Calculations on AlGa$_{3}$S$_{2}$Te$_{4}$ [P1] with r2SCAN meta-GGA yield a cell volume per atom of 29 Å3/atom.
Calculations on ScCo$_{2}$In [Cmmm] with HSE06 hybrid DFT yield a cell volume per atom of 15 Å3/atom.